Computed values

compound & space group & system & theory & remark & ΔEf(q = +1) with the Fermi energy at the VBM [eV] & ΔEf(q = -1) with the Fermi energy at the VBM [eV] & ΔEf(q = -3) with the Fermi energy at the VBM [eV] \\
\hline
GeInS₃ & P-31m, trigonal & point defect Cl_S, in the growth limit that most favours this defect & r²SCAN+rVV10 with HSE06 band edges & further charges may be stable & -0.41 & 2.46 & 7.20 \\